First-principles data

We ran r²SCAN+SOC on PbGe7 (Pmm2) (remark: doubtful: it includes the strain energy of another functional's geometry) and found that its formation energy is 0.11 eV/atom.
When Ca₂PbSnF₈ (calcium lead tin fluoride) (P4mm, No. 99) is calculated with PET-MAD-S 1.6+D3(BJ) (machine-learned potential), the formation energy is -3.27 eV/atom.
We ran PBEsol on a 2D sheet of ordered W₀.₅Mo₀.₅Se₀.₅Te₁.₅ (remark: doubtful) and found that its formation energy is -0.29 eV/atom.
We ran PBEsol on Li₂MnCl₄ (lithium manganese chloride) (Fmmm, No. 69) (remark: doubtful: it includes the strain energy of another functional's geometry) and found that its formation energy is -1.64 eV/atom.
When MgGeSSe (R3m, No. 160) is calculated with PBEsol, the formation energy is -0.78 eV/atom.
We ran PBE on Zr₃Nb₂WN₆ (zirconium niobium tungsten nitride) (Cmmm, No. 65) (remark: doubtful: it includes the strain energy of another functional's geometry) and found that its formation energy is -1.16 eV/atom.
When AgGaSSe (Pm) is calculated with LDA, the formation energy is -0.33 eV/atom.
When NiTeO₃F (P2₁/c, No. 14) is calculated with PBE+U, the formation energy is -1.56 eV/atom.
We ran MACE-MPA-0 (machine-learned potential) on Pb₂InTaO₆ (lead indium tantalate) (I4/m, No. 87) and found that its formation energy is -2.01 eV/atom.
We ran PBEsol on FeMn2Ni (P2/m) (remark: doubtful) and found that its formation energy is 0.06 eV/atom.
When InBSF4 (F-43m) is calculated with r²SCAN, the formation energy is -2.05 eV/atom.
When ordered ZnS₀.₂₅Se₀.₅Te₀.₂₅ (Amm2, No. 38) is calculated with PET-OMAD-S (machine-learned potential), the formation energy is -0.61 eV/atom.
We ran r²SCAN on intermetallic PtCu₄ (Immm, No. 71) (remark: doubtful: it includes the strain energy of another functional's geometry) and found that its formation energy is -0.08 eV/atom.
When intermetallic Fe₂Co₂Ni (I4mm, No. 107) is calculated with LDA, the formation energy is 0.00 eV/atom.
When ordered HfS₀.₅Se₀.₇₅Te₀.₇₅ (P3m1, No. 156) is calculated with r²SCAN+D3(BJ), the formation energy is -1.41 eV/atom.
We ran LDA on K₄ZnBiAs (potassium zinc bismuth arsenide) (R3m, No. 160) and found that its formation energy is -0.41 eV/atom.
When Sc2In2BN5 (Cm) is calculated with MS2 (remark: doubtful: it includes the strain energy of another functional's geometry), the formation energy is -0.64 eV/atom.
We ran PET-OMAD-S (machine-learned potential) on In4N3P (P-43m) and found that its formation energy is 0.06 eV/atom.
We ran PET-OMAD-S (machine-learned potential) on ordered WTaSi₁.₅Ge₀.₅ (Pmm2, No. 25) and found that its formation energy is -0.19 eV/atom.
When ordered Ga₀.₂Al₀.₈P (Imm2, No. 44) is calculated with SCAN (remark: doubtful: it includes the strain energy of another functional's geometry), the formation energy is -0.70 eV/atom.
When W₂As₃ (tungsten arsenide) (C2/m, No. 12) is calculated with PBEsol, the formation energy is -0.12 eV/atom.
We ran r²SCAN on Cs₂AuScI₆ (cesium gold scandium iodide) (P4/mmm, No. 123) and found that its formation energy is -1.39 eV/atom.
When Hf₂W₃N₅ (hafnium tungsten nitride) (P6̄m2, No. 187) is calculated with LDA (remark: doubtful: it includes the strain energy of another functional's geometry), the formation energy is -1.04 eV/atom.
When HfWTi₂O₈ (hafnium tungsten titanium oxide) (Cm, No. 8) is calculated with PBEsol, the formation energy is -2.95 eV/atom.
When ordered Sn₀.₅Si₀.₅Se₂ (C2, No. 5) is calculated with r²SCAN (remark: doubtful: it includes the strain energy of another functional's geometry), the formation energy is -0.34 eV/atom.
When NdPt2Si2 (I4/mmm) is calculated with PBEsol, the formation energy is -1.04 eV/atom.
Measurements on Ag2Te (P21/c) find a formation enthalpy of -37.2 kJ/mol (298 K). We ran r²SCAN on Ag₂Te (disilver telluride) (I4/mmm, No. 139) and found that its formation energy is -0.05 eV/atom.
When LiBiHf₂O₆ (lithium bismuth hafnium oxide) (Fm3̄m, No. 225) is calculated with MACE-MPA-0 (machine-learned potential), the formation energy is -2.65 eV/atom.
When Hg₂Cd₄STe₅ (P3m1, No. 156) is calculated with PBE, the formation energy is -0.34 eV/atom.
We ran r²SCAN on TiSnS₄ (titanium tin sulfide) (P3m1, No. 156) (remark: doubtful: it includes the strain energy of another functional's geometry) and found that its formation energy is -1.00 eV/atom.
We ran PET-OMat-S (machine-learned potential) on Al8As7Bi (Pmm2) and found that its formation energy is -0.38 eV/atom.
We ran LDA on MgTl2C2 (P-3m1) (remark: doubtful: it includes the strain energy of another functional's geometry) and found that its formation energy is 1.30 eV/atom.